Simulation summary

At the PBE+D3(BJ) level, tin cadmium oxide (Sn3CdO4) (Amm2, No. 38) shows a calculated band gap Eg of 0.00 eV.
At the DFT-r2SCAN level, ordered NiGe0.125Si0.875 (Cm, No. 8) (+0.8% biaxial strain in the (001) plane) shows a largest Ge–ligand distance in the first coordination shell of 2.703 angstrom and a strain along the (001) plane normal of -0.782 %.
According to DFT-PBEsol, Ga3As2P (P3m1, No. 156) has a G_VRH of 46.32 GPa, a modulus of elasticity (Hill average) of 114.9 GPa, a second-order elastic constant C11 of 143.0 GPa, a second-order elastic constant C12 of 42.66 GPa and a second-order elastic constant C13 of 34.82 GPa.
At the PBE+D3(BJ) level, rock-salt ZnO (Fm-3m) shows a mass density of 6.787 g/cm³, a mean nearest-neighbour (NN) spacing of 2.151 angstrom, a lattice parameter along the a axis of 4.302 angstrom and a mean Zn-site bond distance (CN = 2) of 2.151 angstrom. Experiment gives ZnO (Fm-3m) a density of 6.91 g/cm³ (rock salt) and a = 4.28 Å (rock-salt (NaCl), metastable, retained after pressure release, energy-dispersive X-ray diffraction).
According to rev-vdW-DF2, Mo2WS4Se2 (P3m1, No. 156) (+2.25% uniaxial strain along [1-100]) has a calculated min. direct gap of 0.852 eV.
At the DFT-PBE level, indium gallium aluminum arsenide (In2GaAlAs4) (P-4m2, No. 115) shows a V/N of 26.5 Å³ per atom.
According to DFT-r2SCAN, barium calcium titanium oxide (BaCaTi2O6) (P4/mmm, No. 123) (+4.5% biaxial strain in the (110) plane, other dimensions held) has a calculated band gap Eg of 1.91 eV.
At the PET-OMat-S (machine-learned potential) level, CuLaOS (P4/nmm, No. 129) (+0.5% biaxial strain in the (110) plane) shows an E_strain of 0.337 meV/atom and an average in-plane stress (σxx + σyy)/2 (tensile > 0) of 0.634 GPa.
According to GW (G0W0@PBE), gallium phosphide (GaP) (F-43m, No. 216) (on the lattice of GaAs) has a calculated min. direct gap of 1.133 eV. When unstrained GaP (F-43m) is measured, the smallest direct gap is 2.77 eV (298 K, spectroscopic ellipsometry).
At the DFT-PBEsol level, rubidium copper fluoride (RbCuF3) (Pm-3m, No. 221) shows a mass density of 5.134 g/cm³, a mean nearest-neighbour (NN) spacing of 2.195 angstrom, a lattice parameter along the a axis of 4.054 angstrom and a mean Cu-site bond distance (CN = 6) of 2.027 angstrom.
According to WC, the Au-In-Sn compound AuInSn (Cm, No. 8) (remark: doubtful) has a Fermi-surface average of vF of 10.59 10⁵ m/s.
At the DFT-PBEsol level, the Mn-Pd-Pt-Ni compound MnPdPtNi (Pmmm, No. 47) shows a calculated band gap Eg of 0.00 eV.
According to PBE+D3(BJ), Cu2SnP2Cl2 (Fmm2) (+1.2% uniaxial strain along [001]) has a calculated band gap Eg of 0.00 eV.
According to DFT-PBEsol, the Ni-Cu compound NiCu4 (R-3m, No. 166) (remark: without LO-TO splitting) has a maximum zone-center phonon frequency (no LO-TO splitting) of 302 cm^-1.
According to PET-OMat-S (machine-learned potential), In3P2As (Imm2, No. 44) has a formation enthalpy of -0.23 eV atom⁻¹.
At the SevenNet-l3i5 (machine-learned potential) level, titanium niobium aluminum carbide (Ti3NbAl2C2) (P3m1, No. 156) shows a V/N of 14.2 Å³ per atom.